First-principles data

When hexagonal Mo1 Pt1 S4 (P-6m2) is calculated with GFN1-xTB (tight binding) (remark: doubtful: it relaxed to a cell whose proportions differ from the given one's by over 8%), the mean atomic volume is 17.1 Å^3/atom.
We ran PBEsol on YLuZr2O7 (Imma) and found that its CBM effective mass is 0.61 m₀.
When tetragonal Si2 Ti2 Zr1 (I4/mmm) is calculated with MACE-MPA-0 (machine-learned potential), the mean atomic volume is 16.6 Å^3/atom.
When rock-salt SnTe (Fm-3m) (-1.5% biaxial strain in the (001) plane) is calculated with PBE, the strain energy is 5.454 meV/atom and the average in-plane stress (tensile positive) is -1.845 GPa.
We ran PBEsol on Ga5P4As (R3m) and found that its mean atomic volume is 21.0 Å^3/atom.
When a two-dimensional crystal of C12 Na1 is calculated with PBE, the workfunction is 3.52 eV.
We ran PBE on AuAgZn6 (R-3m) (at 2.5 GPa) and found that its mean atomic volume is 15.2 Å^3/atom.
We ran PET-OMat-S (machine-learned potential) on zinc-blende AlAs (F-43m) (+6.75% shear strain between [110] and [001]) and found that its strain energy is 17.63 meV/atom and its shearing stress (τ) is 3.551 GPa.